Calculated properties

A Ga atom (bonded to 4 O; 3.15 Å from the defect) at interstitial H (charge +1; as a hydroxyl; nearest metals Ga at 2.4 Å, Ga at 2.7 Å, In at 2.8 Å, Ga at 3.1 Å and Ga at 3.4 Å) in amorphous 3:2:1 indium-gallium-zinc oxide was studied in r²SCAN (remark: not checked against measurements; a learned potential made the glass; without the cell's charged background, about 0.2 eV higher per unit of positive charge; with the core hole its sign may differ), where its initial-state chemical shift of the Ga 1s binding energy from its mean in the defect-free film equals 0.01 eV and its ΔEB(Ga 1s, initial state) with respect to the same site in the defect-free cell equals 0.05 eV.